Computed values

Formula; System; Functional; Remark; Result
zinc oxide (10-10) covered by dihafnium silicide; -; r²SCAN with HSE06 band edges; this method failed its lab check; "electron barrier -0.13 eV; hole barrier 2.63 eV"
α-Ga2O3 (0001) covered by titanium diboride; -; r²SCAN with HSE06 band edges; this method failed its lab check; "electron barrier -0.42 eV; hole barrier 5.04 eV"
hexagonal magnesium (10-10)/cubic beryllium selenide (110) stack; -; r²SCAN+rVV10; this method failed a lab check: work of separation; work of separation 0.65 J/m²
β-Ba2TiO4 (001) on top of trigonal GST (0001); -; r²SCAN+rVV10 with HSE06 band edges; -; "valence offset (film less substrate) -1.34 eV; conduction offset (film less substrate) 4.10 eV"
Fd-3m ZrW2(111) on Fd-3m HfW2(111); -; r²SCAN+rVV10; -; "work of separation 7.38 J/m²; shortest distance across 2.67 Å; contact potential 1.37 eV"
niobium (110) coating on Zr-ended calcium zirconate (010) (orthorhombic perovskite structure); -; r²SCAN+rVV10; -; spacing 2.10 Å
tetragonal calcium peroxide (001) on top of hexagonal tungsten diselenide (0001); -; r²SCAN+rVV10 with HSE06 band edges; -; "valence offset (film less substrate) -1.54 eV; conduction offset (film less substrate) 2.15 eV"
hexagonal BaAgP (10-10) on top of monoclinic magnesium metavanadate (001); -; r²SCAN+rVV10 with HSE06 band edges; -; "valence offset (film less substrate) 3.71 eV; conduction offset (film less substrate) 0.46 eV"
2D heterostructure gallium(II) sulfide/germanium selenide; -; r²SCAN+rVV10 with HSE06 band edges; -; electron barrier from the lower sheet into the upper -0.344 eV
delafossite PtCoO2 (0001)/orthorhombic antiperovskite Ba3GeO (010) stack; -; r²SCAN+rVV10; -; "shortest distance across 2.08 Å; interface dipole 2.98 eV"
P21/m ZrS3(001) on P-1 HfZrO4(001) [baddeleyite (001)]; -; r²SCAN+rVV10; -; "work of separation 0.33 J/m²; shortest distance across 3.01 Å; interface dipole -0.44 eV"
carbon replacing silicon at the interface between NiSi(100) and Si(111); 1.3×10¹⁴/cm²; r²SCAN; "another sort of site lies lower; an idealized interface; this method failed its lab check"; shift of the electron barrier (doped less clean) 0.09 eV
tetragonal lutetium orthovanadate (100) on top of rhombohedral nickel bromide (0001); -; r²SCAN+rVV10 with HSE06 band edges; -; "valence offset (film less substrate) -1.31 eV; conduction offset (film less substrate) -0.17 eV"
tetragonal zinc tin phosphide (100)/tetragonal AlGaAs2 (001) [zincblende (100)] stack, coincidence cell 2; -; r²SCAN+rVV10; -; "work of separation 2.42 J/m²; shortest distance across 2.37 Å; interface dipole -0.61 eV"
cubic barium stannate (110) on top of tetragonal CuBSe2 (110); -; r²SCAN+rVV10 with HSE06 band edges; -; "valence offset (film less substrate) -2.50 eV; conduction offset (film less substrate) -2.26 eV"
L21 Co2FeSi (110)/palmierite-type barium orthovanadate (01-12) stack; -; r²SCAN+rVV10; this method failed a lab check: work of separation; work of separation 0.85 J/m²